Calculated properties

Formula  Symmetry  Case  Method  Remark  Result
TaCo$_2$Al$_5$  I4/mmm, #139  -  hybrid DFT (HSE06)  -  elastic constant C33 282.9 GPa; elastic constant C44 121.0 GPa; Poisson's ratio (Hill average) 0.201; longitudinal speed of sound in a polycrystal 6.947 km/s; transverse speed of sound in a polycrystal 4.251 km/s; elastic Debye temperature 587.9 K
ZrMo$_2$O$_8$  P$\bar{3}$m1, #164  under uniaxial strain of -2% in the [11$\bar{2}$0] direction  hybrid DFT (HSE06)  -  calculated smallest direct gap 4.540 eV
ScSb2O4Cl  P4/mmm  -  DFT (r2SCAN)  -  bulk modulus 93 GPa
Ti$_2$Bi  I4/mmm, #139  at 8 GPa  AM05  -  density of states within about 0.2 eV of the Fermi level 1.192 states/eV per atom
KBiRu$_2$O$_6$  P4/mmm, #123  -  SevenNet-l3i5 (machine-learned potential)  without LO-TO splitting  top optical phonon 593 cm-1
V$_2$GeO$_6$  C2/m, #12  non-spin-polarized  DFT (r2SCAN)  -  energy relative to the ferromagnetic start 241.9 meV per V atom
CaHgPH  R$\bar{3}$m, #166  -  AM05  doubtful: it includes the strain energy of another functional's geometry  energy of formation -0.57 eV/atom
SnGeSTe  Pm  +3% uniaxial strain along [010], other dimensions held  TPSS  doubtful  mean electron mass 0.25 m_e